Simulation summary

With r²SCAN, we obtain for an O atom (bonded to 1 In and 2 Ga; to 1 In, 2 Ga and 1 Zn without the defect; 3.44 Å from the defect) at interstitial H (charge -1; as H on metal; nearest metals Ga at 1.7 Å, Zn at 1.8 Å, Ga at 2.5 Å, In at 2.9 Å and In at 3.2 Å) in amorphous InGaZnO₄ quenched at 3 K/ps (remark: such values missed their lab check; a learned potential made the glass; usually not the lowest form at this charge) an oxygen-17 quadrupolar coupling C_Q of 4.50 MHz and an asymmetry parameter η of the electric field gradient tensor of 0.23.